Simulation summary

According to r2SCAN shifted to the HSE06 gap with spin–orbit coupling, Cs3YSc2Te6 (space group No. 12) has a refractive index along c* at a wavelength of 589 nm of 2.78, a nb(589 nm) of 3.28 and an a-axis refractive index at 589 nm of 3.29.
At the r²SCAN level, Zr2Rh4Pd2B (space group No. 139) shows an E_form of -0.85 eV per atom.
According to r²SCAN, Sr3Ga3Si2 (space group No. 63) has a bulk modulus B of 48 GPa.
At the HSE level, Ca2CuF8 (space group C2/m) shows a calculated smallest direct band-gap energy Eg,dir of 1.54 eV.
At the r²SCAN level, ScZrN (space group P-6m2) shows a CIE L* of 77, a colour parameter a* of 0.00, a b* of 6 and a C*ab of 6.
At the r²SCAN level, Li2Sr2Nb4O13 (space group No. 139) shows an Eg (r2SCAN, no SOC) of 1.99 eV.
According to r2SCAN+U+rVV10, rhombohedral CrCl3 (space group R-3) has an E_form of -1.43 eV per atom. In the lab, CrCl3 (hexagonal) shows a formation enthalpy of -563.2 kJ/mol (298 K).
At the r²SCAN level, AgNbSe2 (space group No. 194) shows a bulk modulus B of 80 GPa.